Computed values

- SnTa2MoS6 (#182): PBEsol optical permittivity ε_opt 13.97, frequency of the lowest-lying optic mode at the zone centre 36 cm^-1, highest phonon frequency at Γ with the non-analytical term correction 412 cm^-1, mean Born effective charge Z* of molybdenum -3.20 e, maximum principal refractive index n_max 3.90
- BaLa2Se2F4 (#139), (101) slab: r²SCAN surface energy per unit area 0.5 J m-2
- CuNOF6 (#5): r2SCAN+U+rVV10 density ρ 2.84 g cm⁻³, energy above the convex hull of competing phases 172 meV atom⁻¹
- ordered Hg0.5Zn0.5Te (#122), temperature: 300: Boltzmann equation in PET-MAD, on a structure that the potential relaxed and DFT didn't wave-like tunneling fraction of κL at 300 K from the Boltzmann transport equation with a machine learning potential 4.47 %, relative contribution of four-phonon processes to the scattering of heat-carrying modes at 300 K, from the Boltzmann transport equation with a machine-learned potential 26.5 %, Λ at κ_cum/κL = 0.5 (MLP-based phonon BTE, 300 K) 97.0 nm, aa component of the lattice thermal conductivity tensor at 300 K (phonon Boltzmann equation, ML interatomic potential) 1.62 W/m·K, lattice thermal conductivity κb at 300 K from BTE calculations with an ML potential 1.62 W/m·K, κph ∥ c (300 K, BTE, ML potential) 1.61 W/m·K